Computed values

Q: What does rSCAN give for a slab model of the (110) surface of Ta (about 14 Å thick, with Au for the outermost Ta)?
A: The E_vac − EF is 4.34 eV.

Task: estimate the PBEsol result for a (100) film of SnGeO4 (about 10 Å thick ({110} on the underlying tetragonal axes), with Te for the outermost O).
Answer: E_vac − EF 4.68 eV

Task: estimate the PBEsol result for a (110)-oriented surface of ordered Ba₀.₇₅Sr₀.₂₅ in No. 225 (6.8 Å film).
Answer: E_vac − EF 2.48 eV

Q: What does LDA give for a (110)-oriented surface of TiTaRe₂ in No. 225 (6.7 Å film)?
A: The E_vac − EF is 5.01 eV.

Task: estimate the PBEsol result for Cl substituting for S in a sheet of TaS2 (1 in 24).
Answer: E_vac − EF 5.23 eV

Task: estimate the PBE result for a (110)-oriented surface of ordered Sc₀.₅In₀.₅N in No. 123 (6.9 Å film).
Answer: E_vac − EF 3.85 eV

Q: What does PBE give for a (11-20)-oriented surface of WC-type NbN (7.3 Å film)?
A: The E_vac − EF is 4.01 eV.
In experiments on NbN (phase not stated), the work function is 3.92 eV.

Q: What does r2SCAN give for the (110) surface of delta′-Ti2N in I41/amd (10.2 Å film)?
A: The E_vac − EF is 3.24 eV.